α-cristobalite SiO2(101) with 4.9 single silanols per nm², reaction Y-O-H* + LaCp3 → Y-O-La(C5H5)2* + CpH (next cycle's ligand exchange; following O-H* + YCp3 → O-Y(C5H5)2* + CpH and then O-Y(C5H5)2* + H2O → O-Y(C5H5)(OH)* + CpH and then O-Y(C5H5)(OH)* + H2O → O-Y(OH)2* + CpH; the grafted Y is bonded to three O and one OH of the surface), 1.63 nm² cell
functional: r2SCAN+rVV10
remark: a surface group had already gained or lost an atom, unlike in the equation; the starting fragment isn't quite the equation's
E_HOMO − E_vac of the slab before the reaction step: -6.86 eV
slab LUMO energy relative to vacuum before the reaction step: -1.23 eV
change in outward dipole moment per cell from the initial surface to the transition state: -0.04 e Å